DFT results

harmonic transition-state theory on rev-vdW-DF2 run on reaction Ni(tmeda)(C2H5)Cl* → Ni(tmeda)(C2H4)Cl* + H* on Al-terminated NiAl(100), tmeda: tetramethylethylenediamine (remark: this method missed its lab check on barriers; a bond is so stretched that an adsorbate may be little more than its pieces; the path may rise further; only an estimate, as no saddle converged) finished: log10 k_b (s⁻¹ per site, unit coverages) at 300 °C = 2.4
harmonic transition-state theory on RPBE//rev-vdW-DF2 run on the reaction CH3CH2I* → C2H5* + I* on Ir(111) precovered with 1.9 hfac per nm², 1.61 nm² cell, hfac: hexafluoroacetylacetonate (remark: further bonds break past the saddle) finished: log10 k_b (s⁻¹ per site, unit coverages) at 300 °C = 2.7